First-principles data

RPBE//r2SCAN+rVV10 predicts that the reaction SiF4(g) → SiF3* + F* (dissociative adsorption) at two neighbouring top atoms (bare C and bare C) on 4H-polytype SiC(000-1) otherwise covered by H (0.98 nm² cell) (remark: not checked against measurements) has an E<sub>ads</sub> before reaction (negative = bound) of 0.16 eV and a reaction energy with the separated reactants as the zero of energy, to the product of -1.14 eV.
RPBE//r2SCAN+rVV10 predicts that the reaction O-H* + Al2Cl6 → O-Al2Cl5* + HCl (first ligand exchange) on hydroxylated Al<sub>2</sub>O<sub>3</sub>(0001) of the α phase, with 15.3 bridging OH groups per nm² (1.37 nm² cell) (remark: not checked against measurements; a bond of the adsorbed molecule has already changed) has an adsorption energy E<sub>ads</sub> of the reactant (negative = exothermic) of -1.31 eV.
RPBE//r2SCAN+rVV10 predicts that the etch step *GaF + HF(g) → *GaF-F + H (on 1 Sb), where F is shared with Ga (HF splitting its H-F bond; once the site has reacted with 1 HF) on (110) face of GaSb with no preadsorbed species (1.58 nm² cell) (remark: not checked against measurements) has an adsorption energy E<sub>ads</sub> before reaction (negative = exothermic) of -0.35 eV and a product energy minus the sum of the isolated reactant energies of 0.07 eV.
HSE06-D3(BJ)//r2SCAN+rVV10 gives the reaction PH3(g) → PH2* + H* (dissociative adsorption; PH2 goes to the Ga atom and H to the As atom) at two top atoms that face each other across a trough (bare Ga and bare As) on GaAs(110) surface without adsorbates (1.35 nm² cell) (remark: not checked against measurements) an E<sub>ads</sub> before reaction (negative = bound) of -0.96 eV and a reaction energy with the separated reactants as the zero of energy, to the product of -0.42 eV.
ωB97M-V//r2SCAN+rVV10 predicts that the etch step (*GeH)(*Si)2Si(OH) + HF(g) → (*GeH)(*Si)SiF(OH) + *SiH (HF breaking the Si-Si back bond) on Si<sub>0.5</sub>Ge<sub>0.5</sub>(100) surface whose Si–Ge dimers bear OH on the Si end and H on the Ge end, on alternate sides of the row (at a site where one Si atom starts bonded to O at 1.66, Si at 2.35, Si at 2.37, Ge at 2.47 Å, 1.22 nm² cell) (remark: not checked against measurements; one random arrangement of the alloy) has an E<sub>ads</sub> before reaction (negative = bound) of -0.65 eV and a reaction energy with the separated reactants as the zero of energy of -1.10 eV.
RPBE//r2SCAN+rVV10 predicts that the etch step (*O)3Si(NH2) + HCl(g) → (*O)3SiCl + NH3(g) (HCl replacing NH2) on α-cristobalite SiO2(101) with 4.9 NH2 per nm² (1.63 nm² cell) (remark: not checked against measurements; a proton is already shared or passed in the adsorbed state; the surface is metastable, as it has a lower form) has an adsorption energy E<sub>ads</sub> before reaction (negative = exothermic) of -0.35 eV.
HSE06-D3(BJ)//r2SCAN+rVV10 gives the etch step (*N)2(*NH)Si(NH2) + HCl(g) → (*N)2(*NH)SiCl + NH3(g) (HCl replacing NH2) on β-Si<sub>3</sub>N<sub>4</sub>(0001) with surface densities of 6.0 NH<sub>2</sub>/nm² and 6.0 NH/nm² (1.50 nm² cell) (remark: not checked against measurements; a proton is already shared or passed in the adsorbed state) an E<sub>ads</sub> before reaction (negative = bound) of -1.08 eV.
rev-vdW-DF2//r2SCAN+rVV10 predicts that the ligand transfer F* + TiCl4 → Cl* + TiFCl3, which hands Cl to a top Sn atom (originally bonded to 6 F; already with 2 Cl in place of as many F) on SnF<sub>4</sub> (001) (1.65 nm² cell) (remark: not checked against measurements) has an E<sub>ads</sub> before reaction (negative = bound) of -0.33 eV, a reaction energy at infinite separation of both reactants and products of 0.09 eV, an energy change from the separated reactants to the products as adsorbed, desorption not included of -0.17 eV and a product desorption energy of 0.26 eV.